First-principles data

Within r2SCAN+rVV10, B1-phase Al₀.₇₅Sc₀.₂₅N with Mg occupying 2.08% and Si occupying 2.08% of cation sites (zero stress, one Al₃₄Sc₁₂SiMgN₄₈ special quasirandom structure (SQS)) is found to have an effective coordination number of Si of 6.0, an average bond length l_av of Si of 1.962 Å, an effective coordination number of N of 5.8 and an average bond length l_av of N of 2.074 Å.

Within r2SCAN on HSE06 geometries, Hf on Ge's site next to a vacancy of Ge in α-quartz GeO2 in P3121 (charge -1, spin 1/2, about C1 symmetry, nucleus: O with 1 O at 1.31 Å and 1 Hf at 2.57 Å, part of the defect and with the most spin) (remark: in a test radical the isotropic part was over 25% off the all-electron value) is found to have an isotropic ¹⁷O HFCC of -86.5 MHz and an axial component of the ¹⁷O hyperfine tensor, (A∥ − A_iso)/2 of -112 MHz.